We ran MACE-MPA-0+D3(BJ) (machine-learned potential) on LiAgGa2Se4 (space group I-4) and found that its Hill shear modulus is 15.29 GPa, its VRH Young's modulus is 41.24 GPa, its highest Γ-point phonon frequency of the simulation cell is 356.0 cm⁻¹, its alloy formation enthalpy from the I-42d parent compounds AgGaSe2 and LiGaSe2 is 2.971 meV atom⁻¹, its polycrystalline Poisson's ratio ν (Hill average) is 0.349 and its longitudinal wave velocity of the polycrystalline aggregate is 3.633 km/s.
We ran PET-OMAD-S (machine-learned potential) on Mg3HfZr5N3 (space group Cm) and found that its Hill shear modulus is 56.96 GPa, its VRH Young's modulus is 142.3 GPa, its highest Γ-point phonon frequency of the simulation cell is 523.7 cm⁻¹, its polycrystalline Poisson's ratio ν (Hill average) is 0.249, its longitudinal wave velocity of the polycrystalline aggregate is 5.339 km/s and its aggregate shear-wave velocity VS is 3.086 km/s.
When CsRbTe (space group P4/nmm) is calculated with GGA-PBEsol, the Hill shear modulus is 4.95 GPa, the VRH Young's modulus is 13.05 GPa, the elastic tensor component C11 is 18.51 GPa, the elastic tensor component C12 is 9.29 GPa and the elastic tensor component C13 is 8.27 GPa.
We ran GGA-PBEsol on K2BaCd2O4 (space group C2/m) and found that its Hill shear modulus is 22.93 GPa, its VRH Young's modulus is 58.82 GPa, its polycrystalline Poisson's ratio ν (Hill average) is 0.282, its longitudinal wave velocity of the polycrystalline aggregate is 3.981 km/s and its aggregate shear-wave velocity VS is 2.192 km/s.